At the r²SCAN+U level, orthorhombic Co₂Cs₂O₅ in Aea2 shows a net spin moment of 0.00 μB per atom. At the r2SCAN meta-GGA level, hexagonal BiF₆La in P6̄m2 shows a net spin moment of 0.00 μB per atom. At the GGA-PBE level, LiMn5Ge2 in I-42d shows a net spin moment of 0.25 μB per atom. According to r2SCAN meta-GGA, Th2Os3Ir3Si4 in P6/mmm has a net spin moment of 0.00 μB per atom. According to r²SCAN+U, vacancy-ordered double perovskite Cs2WCl6 in Fm-3m has a net spin moment of 0.00 μB per atom. According to HSE06 hybrid DFT, orthorhombic Ag₂GeK₂S₄ in I222 has a net spin moment of 0.00 μB per atom. At the r2SCAN meta-GGA level, orthorhombic AlF₄Rb in Pmmn shows a net spin moment of 0.00 μB per atom. At the r²SCAN+U level, orthorhombic HO₄PV in Cmcm shows a net spin moment of 0.00 μB per atom. At the r²SCAN+rVV10 level, Eu3SnI8 in Pm (remark: the magnetic order is undecided) shows a net spin moment of 1.75 μB per atom. At the r2SCAN meta-GGA level, rhombohedral HgO₃Pb in R3̄c shows a net spin moment of 0.00 μB per atom. At the r2SCAN meta-GGA level, rhombohedral F₆NiPt in R3̄ shows a net spin moment of 0.25 μB per atom. In experiments on F6NiPt (R-3), the saturation moment per atom is 0.136 μB (LiSbF6 type, 4.2 K, magnetization vs 1/H). According to r²SCAN+rVV10, Tl5S2Br in P3m1 has a net spin moment of 0.00 μB per atom. At the GGA-PBE level, orthorhombic Ag₃Nb₃O₁₀Sr in Fmm2 shows a net spin moment of 0.00 μB per atom. At the r2SCAN meta-GGA level, monoclinic La₃O₁₀Os₂ in C2/m shows a net spin moment of 0.00 μB per atom. At the r²SCAN+U+rVV10 level, monoclinic Br₆CrFeRb₂ in Cc shows a net spin moment of 0.00 μB per atom. According to r²SCAN+rVV10, hexagonal C₉Li₂O₃ in P6̄ has a net spin moment of 0.00 μB per atom.